Computed values

PET-OMat-S (machine-learned potential) run on Sb3AsSe3 (R3m), S substituting for As, 1 in 4 finished: substitution energy = 1.35 eV
DFT (PBE) run on In6PSb5 (P-3m1), (10-10) surface, 7.3 Å film finished: ⟨d_NN⟩ = 2.877 Å, separation of the film's two opposite outermost atomic planes = 7.752 Å, shortest interatomic distance = 2.613 Å
r2SCAN meta-GGA run on gallium aluminum indium antimonide Ga4AlIn3Sb8 (R3m) (remark: doubtful: it includes the strain energy of another functional's geometry) finished: E_form = -0.21 eV per atom
r2SCAN+D3(BJ) run on AgCuIn4 (I422), neutral Cu vacancy, 24-atom cell finished: electronic density of states near the Fermi level (within about 0.4 eV) = 0.387 states/eV per atom
DFT (PBEsol) run on cadmium zinc telluride CdZnTe2 (P3m1), (11-20)-oriented surface, 6.6 Å thick finished: EA = 3.55 eV
DFT-LDA run on SnSi2GeO8 (Pmmm) (remark: doubtful: it includes the strain energy of another functional's geometry) finished: E_mix (ref. SnSi3O8 and SnGe3O8, both Pmmm) = 34.14 meV/atom
DFT (PBEsol) run on titanium zirconium oxide TiZrO4 (P21/c) finished: average distance from Ti to its 6 nearest neighbors = 1.973 Å
HSE06@PBE run on MoSeTe (P-3m1), sheet, 3 layers (remark: doubtful) finished: EA = 4.08 eV
DFT (PBE) run on KSbSe2 (P2/c) (remark: without LO-TO splitting) finished: highest phonon wavenumber at q = 0 (without LO–TO splitting) = 213 cm-1
DFT (PBEsol) run on ZnMg2HgS2Se2 (Amm2) finished: E_mix (ref. HgZn3S2Se2 and HgMg3S2Se2, both Amm2) = 10.96 meV/atom
rVV10 run on molybdenum rhenium sulfide MoReS4 (Cm), 2D form, 3-layer finished: work function Φ = 4.59 eV
DFT-LDA run on Ti-Ta-Co-Al compound Ti2TaCo6Al3 (Pmm2) finished: electronic density of states near the Fermi level (within about 0.4 eV) = 0.765 states/eV per atom, maximum site-projected spin moment = 0.001 Bohr magnetons
DFT (PBEsol) run on vanadium nickel silicide VNiSi (F-43m) finished: total magnetic moment per atom = 0.29 μB/atom
LDA (VWN) run on Ca-Au compound Ca3Au (Pnma), (100)-oriented surface, 7.8 Å thick (remark: doubtful) finished: electronic density of states near the Fermi level (within about 0.2 eV) = 0.817 states/eV per atom
DFT (PBE) run on calcium tin germanide Ca2SnGe (Amm2), (010)-oriented surface, 9.4 Å thick finished: work function Φ = 3.47 eV
DFT (PBE) run on tantalum niobium carbide TaNbC2 (R-3m), (11-20)-oriented surface, 9.4 Å thick (remark: doubtful: it includes the strain energy of another functional's geometry) finished: surface energy = 3.18 J m-2
MACE-MPA-0+D3(BJ) (machine-learned potential) run on Hf3Ge3N4O6 (Amm2) finished: E_form = -1.84 eV per atom
DFT (PBE) run on PbFCl-type praseodymium oxychloride (P4/nmm) finished: total magnetic moment per atom = 0.67 μB/atom
DFT (PBEsol) run on SnSiS2Se2 (P1) finished: average distance from Sn to its 4 nearest neighbors = 2.496 Å
r2SCAN+rVV10 run on InGaSe2 (P-3m1), sheet, 2 layers finished: valence band maximum below the vacuum level = 5.74 eV
DFT (PBEsol) run on ZnY2S4 thiospinel, neutral V_S center, relative to the pure elements, supercell of 28 atoms finished: E_form = 3.94 eV
DFT (PBEsol) run on ScInN2 (P4/mmm), (110) surface, 4.6 Å film finished: surface energy = 1.04 J m-2
DFT (PBE) run on zinc tantalate (ZnTa2O6) (C2), (001)-oriented surface, 11.7 Å thick finished: valence band maximum below the vacuum level = 6.00 eV
HSEsol run on nevskite (BiSe) (P-3m1), neutral Se-on-Bi antisite (site 3 of 3), 36-atom cell (remark: doubtful) finished: net spin magnetisation per cell = 0.000 Bohr magnetons, maximum site-projected spin moment = 0.000 Bohr magnetons
r2SCAN meta-GGA run on NbTaAsP(010) surface (Imm2), 6.8 Å thick finished: electronic density of states near the Fermi level (within about 0.2 eV) = 0.554 states/eV per atom
DFT (PBEsol) run on B3PN2, sheet finished: valence band maximum below the vacuum level = 4.71 eV
DFT (PBEsol) run on Cd2SiMoO7 (Cm), neutral V_O center (site 4 of 5), relative to the pure elements, supercell of 33 atoms finished: E_form = 5.43 eV
vdW-DF-cx run on C14 Laves phase Li2Ca(10-10) surface, 10.6 Å thick finished: work function Φ = 1.85 eV
DFT (PBE) run on hafnium tantalum tungsten oxide HfTaW2O8 (P-1) (remark: doubtful: it includes the strain energy of another functional's geometry) finished: E_mix (ref. HfW3O8 and HfTa3O8, both C2/m) = 1.872 meV/atom
DFT (PBEsol) run on bismuth tantalum niobium oxide Bi2TaNbO8 (Pm) finished: E_form = -2.09 eV per atom
PET-OMAD-S (machine-learned potential) run on Zr-Be compound ZrBe (C2/m) finished: E_form = 0.03 eV per atom
AM05 run on löllingite-type ruthenium diarsenide(100) surface, 13.7 Å thick (remark: doubtful: it includes the strain energy of another functional's geometry) finished: surface energy = 2.18 J m-2